compound  space group  system  method  result  lab value
ZnHgSeTe  P3m1  -  DFT (PBEsol)  lowest ω_opt(Γ) (< 0 if imaginary) 28.72 cm^-1  -
wurtzite zinc sulfide  P6_3mc, No. 186  -  DFT (PBEsol)  lowest ω_opt(Γ) (< 0 if imaginary) 69.04 cm^-1; relative permittivity ε_r (electronic contribution, averaged over directions) 5.993  ZnS (phase not stated): electronic permittivity = 5
In2As3Al3N8  Pm, No. 6  -  PET-OMat-S (machine-learned potential)  lowest ω_opt(Γ) (< 0 if imaginary) 39.58 cm^-1  -
C40 chromium disilicide  -  at a pressure of 3 GPa  DFT (PBEsol)  lowest ω_opt(Γ) (< 0 if imaginary) 206.9 cm^-1  -
D019 GaTi3  -  uniaxial [11-20] strain of +1.5%, laterally clamped  DFT (PBEsol)  lowest ω_opt(Γ) (< 0 if imaginary) 130.0 cm^-1  -
gallium nitride (GaN)  -  free-standing 2D crystal  PBE+D3(BJ)  lowest ω_opt(Γ) (< 0 if imaginary) 250.9 cm^-1  -
Ag3Ni2  P-3m1, No. 164  -  PET-OMat-S (machine-learned potential)  lowest ω_opt(Γ) (< 0 if imaginary) 71.31 cm^-1  -
ordered InAs0.5P0.5  P-4m2, No. 115  -  DFT-LDA  lowest ω_opt(Γ) (< 0 if imaginary) 57.38 cm^-1  -